Crystal  Case  Method  Remark  Overall reaction energy per atom removed [eV]
HfOF₂ in amorphous form  reaction Hf* + 4 F* + HNMe2(g) → Hf vacancy + HfF3(NMe2)(g) + HF(g) at a top Hf atom (originally bonded to 6 F), periodic surface cell, 1.39 nm² in area  ωB97M-V//r2SCAN+rVV10  r2SCAN+rVV10 missed its lab check on which materials etch; one site of one small amorphous model  4.16